Computed values

CHGNet 0.3.0 (machine-learned potential) run on FeGaO4 [I41md], +1.6% biaxial strain in (001), no Poisson relaxation finished: strain energy E_s = 3.533 meV atom⁻¹, mean in-plane stress (negative in compression) = 3.282 GPa